First-principles data

B$_{2}$O$_{3}$ (Fdd2) by r2SCAN -> formation energy -2.51 eV/atom [measured: B2O3 (phase not stated): formation enthalpy -1272.8 kJ/mol, or -2.6383 eV/atom (298 K, crystalline)]
Pt$_{2}$Te$_{3}$ (platinum telluride) (P-3m1) by rev-vdW-DF2 -> formation energy -0.17 eV/atom